Computed values

TiAlN₂ (space group No. 141), interstitial sulfur diffusion, stable configuration: substitutional S on the N sublattice plus the ejected N atom / r²SCAN (remark: not checked against measurements; the small cell strains the interstitial, raising its energy; the small cell strains the saddle, raising its energy; a lower path may have been missed; by separate channels that join only at a higher energy) / migration energy E_m within the (001) plane excluding ZPE 3.56 eV / zero-point-corrected activation energy for migration in the (001) plane 3.56 eV
Ti2AlC (space group P63/mmc), N migration by the interstitial mechanism / r²SCAN (remark: not checked against measurements; reaching this path from the most stable site may cost more) / migration energy E_m within the (001) plane excluding ZPE 1.42 eV / zero-point-corrected activation energy for migration in the (001) plane 1.39 eV
Ni2Al3 (space group P-3m1), Ar migration by the interstitial mechanism / r2SCAN+rVV10 on rescaled r2SCAN geometries (remark: not checked against measurements; reaching this path from the most stable site may cost more) / migration energy E_m within the (001) plane excluding ZPE 1.16 eV / E_m in the (001) plane (incl. r2SCAN ZPE) 1.15 eV
MoSi2 (space group I4/mmm), Cl migration by the interstitial mechanism, on the way Cl takes a site of Si and pushes that atom out / r2SCAN+rVV10 on rescaled r2SCAN geometries (remark: not checked against measurements) / migration energy E_m within the (001) plane excluding ZPE 1.28 eV / E_m in the (001) plane (incl. r2SCAN ZPE) 1.25 eV
TaSi₂ (space group No. 180), interstitial chlorine diffusion / RPBE on rescaled r2SCAN geometries (remark: not checked against measurements) / migration energy E_m within the (001) plane excluding ZPE 0.82 eV / E_m in the (001) plane (incl. r2SCAN ZPE) 0.79 eV
Ru₂Al₃ (space group No. 139), interstitial helium diffusion / PBEsol on rescaled r2SCAN geometries (remark: not checked against measurements; reaching this path from the most stable site may cost more) / migration energy E_m within the (001) plane excluding ZPE 0.41 eV / E_m in the (001) plane (incl. r2SCAN ZPE) 0.37 eV
WSi₂ (space group No. 139), interstitial hydrogen diffusion / r2SCAN+rVV10 on rescaled r2SCAN geometries (remark: not checked against measurements) / migration energy E_m within the (001) plane excluding ZPE 0.32 eV / E_m in the (001) plane (incl. r2SCAN ZPE) 0.32 eV
VSi2 (space group P6222), C migration by the interstitial mechanism / PBEsol on rescaled r2SCAN geometries (remark: not checked against measurements; reaching this path from the most stable site may cost more; by separate channels that join only at a higher energy) / migration energy E_m within the (001) plane excluding ZPE 1.07 eV / E_m in the (001) plane (incl. r2SCAN ZPE) 1.06 eV